When an O vacancy near the interface of amorphous Al2O3 on bixbyite In2O3(001) (2.4 Å into the bixbyite In2O3 from interface 1, total charge +2, reaction: H in the O vacancy + H on a nearby anion → the vacancy + H2) is calculated with DFT-r2SCAN (remark: one path at one site in one model; the reactants have a lower arrangement; not checked against measurements), the energy barrier from the initial state to the transition state is 0.61 eV and the reaction energy is 0.46 eV.
When the reaction of [Fe(H2O)6]²⁺ with C4H4O6²⁻ in water to give [Fe(C4H4O6)(H2O)3] and 3 H2O (ligand, in any protonation state: L-tartrate) is calculated with PBE0-D3(BJ)/SMD//B3LYP-D4 with no outer waters (remark: the same calculation in ωB97M-V/SMD missed its lab check; the method's mean absolute error on like measurements is 8.8 log units), the base-10 logarithm of the binding constant K at 25 °C is 10.2.